## vanadium bromide (VBr3) (P-1)
r²SCAN+U results
current spin polarization P (maximized over direction): 0.0 %
max. AM spin splitting: 0.00 eV
average altermagnetic spin splitting: 0.000 eV

## uranium technetium carbide (UTcC2) (Pnma)
DFT (r2SCAN) results
volumetric mass density: 12.13 g cm⁻³
decomposition energy ΔEd (compound minus competing phases): -6 meV per atom
atomisation energy per atom: 7.01 eV per atom
density of states at the Fermi energy: 0.50 per eV per atom